| Crystal | Space group | Functional | Remark | Mean first-shell distance ⟨R⟩ for the Fe site [angstrom] |
|---|---|---|---|---|
| Fe<sub>8</sub>P<sub>2</sub>Sb<sub>5</sub>As | No. 8 | PBEsol | doubtful | 2.527 |